Zn3S2Se in I-4m2, biaxial ε_∥ = -0.5%, (100) plane by Stillinger-Weber (force field) => V/N 20.8 A^3/atom
Hf3SnO8 in P-43m by DFT-PBEsol => bulk elastic modulus 239 GPa
NiPtPb2 in P-3m1 by HSEsol => lowest zone-center optical phonon frequency (negative if imaginary) 101.4 cm-1
In2Ga2AlP5 in Imm2 by DFT-r2SCAN => static relative permittivity 11.6
ScAgSSe in Cm by DFT (LDA) (remark: doubtful: it includes the strain energy of another functional's geometry) => formation energy -1.25 eV per atom
TiTaMo2 in Pmmm by DFT-PBEsol => bulk elastic modulus 215 GPa
CdAlSiN3 in P21, biaxial ε_∥ = -3%, (100) plane by DFT-PBEsol => V/N 10.9 A^3/atom
RuPdSi in F-43m by DFT-PBEsol => V/N 14.6 A^3/atom
K4Pt2S2TeSe in Cm by DFT-r2SCAN => V/N 27.1 A^3/atom
La2Pt in I4/mcm by PET-OMat-S (machine-learned potential) => V/N 29.2 A^3/atom
Zn2Si2SbAs3 in C2 by DFT-PBEsol => directional harmonic mean hole mass ⟨1/m_h*⟩⁻¹ 0.122 m_0, polycrystalline shear modulus in the Voigt-Reuss-Hill approximation 40.47 GPa, VRH Young's modulus 101.7 GPa, Γ-point frequency of the computational cell's topmost phonon branch 378.4 cm-1, ΔE_mix vs. I-42d ZnSiAs2 and I-42d ZnSiSb2 17.14 meV per atom, Poisson's ratio (Hill) 0.256
CaZrO3 in R3c by HSE06+BSE => E_b^exc of the direct-exciton ground state 0.761 eV, lowest dipole-allowed exciton energy 5.554 eV, index of refraction n at a wavelength of 589 nm accounting for electron-hole attraction 2.135 [lab value: CaZrO3 (orthorhombic perovskite, Pnma): refractive index 2.05 (at 589 nm, least principal value)]